First-principles data

Al2Sc (#227), substrate-free layer, 1.16 nm thick, parallel to the (110) plane, 9 atomic planes, both outermost planes Al, [1-10] transport at 300 K, from projections onto atom-centered spheres | r2SCAN | fraction of the ballistic conductance carried by layer 1 from the top (Al): 4.2 % | fraction of the ballistic conductance carried by layer 2 from the top (Al/Sc): 22.1 % | fraction of the ballistic conductance carried by layer 3 from the top (Al): 1.8 % | fraction of the ballistic conductance carried by layer 4 from the top (Al/Sc): 21.4 % | fraction of the ballistic conductance carried by layer 5 from the top (Al): 0.9 %